Computed values

## tetragonal CrPd₆In intermetallic (P4/mmm, No. 123), neutral Pd-on-In antisite defect, 32-atom supercell
GGA-PBEsol results
average displacement of first-nearest-neighbor atoms away from the defect site: -0.018 Å
maximum host-atom displacement: 0.025 Å

## monoclinic ordered CdS₀.₈Se₀.₂ (Cm, No. 8), neutral Se-on-S antisite defect (site 2 of 4), 30-atom supercell
r2SCAN meta-GGA results
average displacement of first-nearest-neighbor atoms away from the defect site: 0.083 Å
maximum host-atom displacement: 0.087 Å